Calculated properties

formula, space group, case, method, remark, highest zone-center phonon [cm-1]
HfZrS3Se, Pm, -1% uniaxial strain along [001], r²SCAN+D3(BJ), without LO-TO splitting, 322
YRhBC, P4/nmm, -, HSE06, without LO-TO splitting, 1115
SeTeZn2, #166, -, PET-MAD-S 1.6 (machine-learned potential), without LO-TO splitting, 166
Hg2MgS3, #9, -, PET-OMat-S (machine-learned potential), without LO-TO splitting, 331
Cu2In4Ni, #166, ε_biax = +3% in the (0001) plane, r²SCAN, without LO-TO splitting, 249
Ca4MgTe5, #71, ε_biax = +1% in the (001) plane, r²SCAN, without LO-TO splitting, 213
Br6CuHfLi, #146, +1.5% [1-100]/[0001] shear strain, PET-OMat-S+D3(BJ) (machine-learned potential), without LO-TO splitting, 257
Ir5RhSi4, #12, "(001) biaxial strain, ε_∥ = +3.6%, ε_⊥ = 0", PET-OMat-S (machine-learned potential), without LO-TO splitting, 417